Simulation summary

Calculations on an O atom (bonded to 3 In; 3.58 Å from the defect) at interstitial H (charge -1; as H on metal; nearest metals Zn at 1.7 Å, In at 2.1 Å, Zn at 2.9 Å, In at 2.9 Å and Ga at 3.3 Å) in InGaZnO4 (amorphous, low density, 4.75 g/cm³) with LAK on r2SCAN geometries (remark: such values missed their lab check; a learned potential made the glass; usually not the lowest form at this charge) yield a quadrupole coupling C_Q of ¹⁷O of 4.06 MHz.